crystal, case, functional, remark, net Ru growth per cycle (200 °C) [atoms/nm²], net Ru growth per cycle (300 °C) [atoms/nm²], net Ru growth per cycle (400 °C) [atoms/nm²]
Ru(acac)3/O2 thermal ALD of Ru on the Ru(0001) substrate with an extra H2 step ending each cycle, "doses: 10 Pa for 2 s then 100 Pa for 10 s then 100 Pa for 10 s, with 5 s purges, acac: acetylacetonate", a mean-field microkinetic model on optB88-vdW//rev-vdW-DF2 (worse than guessing on published processes), "this model missed its lab check; the model has no sink for the precursor's carbon, so any that stays limits growth; self-limited growth", 1.0, 1.1, 0.83